## a-Ga-Zn-O (cation ratio Ga:Zn = 1:5), Zn atom (bonded to 4 O; 3.65 Å from the defect) at an O vacancy (charge +2; the missing O was bonded to 1 Ga and 3 Zn; nearest metals Zn at 2.2 Å, Zn at 2.4 Å, Zn at 2.8 Å, Ga at 2.9 Å and Ga at 3.1 Å)
r2SCAN results
remark: not checked against measurements; a learned potential made the glass; includes a lasting rearrangement of the glass; without the cell's charged background, about 0.2 eV higher per unit of positive charge; with the core hole its sign may differ
initial-state Zn 1s binding-energy shift (relative to its element's mean in the defect-free film): 0.21 eV
initial-state Zn 1s binding-energy shift (relative to the same atom without the defect): 0.46 eV